Calculated properties

PET-OMat-S (machine-learned potential) gives NiCo2Ru in R3m, no. 160 (remark: without LO-TO splitting) a highest-frequency Γ mode without LO–TO splitting of 260 cm^-1.
PET-OMat-S (machine-learned potential) predicts that RhLaP in P63/mmc, no. 194 (remark: without LO-TO splitting) has a highest-frequency Γ mode without LO–TO splitting of 311 cm^-1.
DFT-PBEsol gives K5LiSb2 in R-3m (remark: without LO-TO splitting) a highest-frequency Γ mode without LO–TO splitting of 457 cm^-1.
DFT-PBEsol gives RhMnP in Pnma, no. 62 (remark: without LO-TO splitting) a highest-frequency Γ mode without LO–TO splitting of 471 cm^-1.